r2SCAN+U predicts that CoGeIrO6 in No. 163 has an absolute value of the spin moment μ_S at the Co site (SOC included) of 2.61 μB, an absolute value of the spin moment μ_S at the Ir site (SOC included) of 0.87 μB and an absolute value of the spin moment μ_S at the O site (SOC included) of 0.13 μB.
r2SCAN+U gives Pb2CeMnO6 in No. 12 an absolute value of the spin moment μ_S at the Mn site (SOC included) of 2.62 μB.
r2SCAN predicts that Rb3AcNp2O9 in No. 164 has an absolute value of the spin moment μ_S at the Np site (SOC included) of 0.97 μB.
r2SCAN+U gives Fe2HfSnO6 in P1 an absolute value of the spin moment μ_S at the Fe site (SOC included) of 3.39 μB.
r2SCAN+U gives NaPbFeO4 in No. 26 an absolute value of the spin moment μ_S at the Fe site (SOC included) of 3.99 μB.
r2SCAN gives KFeTaS3 in P21/m an absolute value of the spin moment μ_S at the Fe site (SOC included) of 2.61 μB and an absolute value of the spin moment μ_S at the Ta site (SOC included) of 0.38 μB.
r2SCAN predicts that NiPt4Cu3 in No. 139 has an absolute value of the spin moment μ_S at the Ni site (SOC included) of 1.04 μB and an absolute value of the spin moment μ_S at the Pt site (SOC included) of 0.14 μB.
r2SCAN+U gives CrNpF6 in C2/m an absolute value of the spin moment μ_S at the Cr site (SOC included) of 2.44 μB and an absolute value of the spin moment μ_S at the Np site (SOC included) of 3.31 μB.
r2SCAN+rVV10 predicts that BiTiS3 in No. 62 has an absolute value of the spin moment μ_S at the Ti site (SOC included) of 0.66 μB and a net μ_spin (SOC) of 0.92 μB per formula unit.
r2SCAN gives MgHf3Co8 in No. 156 an absolute value of the spin moment μ_S at the Hf site (SOC included) of 0.31 μB and a net μ_spin (SOC) of 9.92 μB per formula unit.
r2SCAN predicts that RaNiIO6 in P312 has an absolute value of the spin moment μ_S at the Ni site (SOC included) of 0.87 μB and a net μ_spin (SOC) of 1.00 μB per formula unit.
r2SCAN predicts that VNi2Ir2 in No. 12 has an absolute value of the spin moment μ_S at the Ni site (SOC included) of 0.19 μB and a net μ_spin (SOC) of 0.43 μB per formula unit.
r2SCAN predicts that Ba2CmRuO6 in No. 225 has a magnitude of the Cm spin magnetic moment with spin-orbit coupling of 5.93 μB, an absolute value of the spin moment μ_S at the Ru site (SOC included) of 1.48 μB and a net μ_spin (SOC) of 3.83 μB per formula unit.
r2SCAN+U+rVV10 predicts that CsTlCoI4 in No. 11 has an absolute value of the spin moment μ_S at the Co site (SOC included) of 2.57 μB.
r2SCAN gives Pd6AgAu in No. 12 an absolute value of the spin moment μ_S at the Pd site (SOC included) of 0.22 μB and a net μ_spin (SOC) of 1.32 μB per formula unit.
r2SCAN+U predicts that FeAu3O6 in C2/m has an absolute value of the spin moment μ_S at the Fe site (SOC included) of 3.95 μB.
r2SCAN predicts that Sr2UTiS6 in No. 12 has an absolute value of the spin moment μ_S at the U site (SOC included) of 1.34 μB, an absolute value of the spin moment μ_S at the Ti site (SOC included) of 0.51 μB and a net μ_spin (SOC) of 1.91 μB per formula unit.
r2SCAN+U gives Ra2FeSbO6 in Fm-3m an absolute value of the spin moment μ_S at the Fe site (SOC included) of 4.03 μB.
r2SCAN+rVV10 gives LiBaUSe3 in P21/m an absolute value of the spin moment μ_S at the U site (SOC included) of 2.48 μB.
r2SCAN+rVV10 gives AmTl9Po6 in No. 87 an absolute value of the spin moment μ_S at the Am site (SOC included) of 6.26 μB and a net μ_spin (SOC) of 6.25 μB per formula unit.
r2SCAN gives NiPt2 in No. 62 an absolute value of the spin moment μ_S at the Ni site (SOC included) of 1.11 μB, an absolute value of the spin moment μ_S at the Pt site (SOC included) of 0.27 μB and a net μ_spin (SOC) of 1.56 μB per formula unit.
r2SCAN predicts that TiV2Ir5 in Pbam has an absolute value of the spin moment μ_S at the V site (SOC included) of 0.46 μB and a net μ_spin (SOC) of 0.81 μB per formula unit.
r2SCAN+rVV10 gives K4Pu3HfS8 in No. 166 an absolute value of the spin moment μ_S at the Pu site (SOC included) of 4.67 μB and a net μ_spin (SOC) of 15.53 μB per formula unit.
r2SCAN gives Sc2FeIrGa4 in No. 38 an absolute value of the spin moment μ_S at the Fe site (SOC included) of 2.53 μB.
r2SCAN predicts that Rb2HgF6 in No. 225 has an absolute value of the spin moment μ_S at the Hg site (SOC included) of 0.57 μB and an absolute value of the spin moment μ_S at the F site (SOC included) of 0.23 μB.
r2SCAN+U+rVV10 gives Fr2NaMoCl6 in Fm-3m an absolute value of the spin moment μ_S at the Mo site (SOC included) of 2.15 μB.
r2SCAN+rVV10 predicts that Ba2CdPaS5 in No. 36 has an absolute value of the spin moment μ_S at the Pa site (SOC included) of 0.83 μB.
r2SCAN gives CaPuGe2O7 in No. 5 an absolute value of the spin moment μ_S at the Pu site (SOC included) of 3.36 μB and a net μ_spin (SOC) of 3.84 μB per formula unit.
r2SCAN predicts that VPt2Ag in P4/mmm has an absolute value of the spin moment μ_S at the V site (SOC included) of 1.25 μB.
r2SCAN gives Mn2SnS4 in No. 227 an absolute value of the spin moment μ_S at the Mn site (SOC included) of 4.28 μB.
r2SCAN gives Ni3SnS4 in No. 5 an absolute value of the spin moment μ_S at the Ni site (SOC included) of 0.84 μB.
r2SCAN+U gives RbKPuCl6 in No. 9 an absolute value of the spin moment μ_S at the Pu site (SOC included) of 3.68 μB and a net μ_spin (SOC) of 3.86 μB per formula unit.